Al1 Ir2 Mn1 [No. 123] | r2SCAN | maximum spin moment within an atomic sphere: 3.84 μB
Fe1 Ge1 O1 Se1 [No. 19] | r2SCAN | maximum spin moment within an atomic sphere: 3.13 μB | avg. spin splitting (VBM − 1 eV to VBM): 0.074 eV | mean spin-splitting energy over the first 1 eV of the unoccupied bands: 0.040 eV | altermagnetic stabilisation energy, min E_other − min E_AM: 9.2 meV per magnetic atom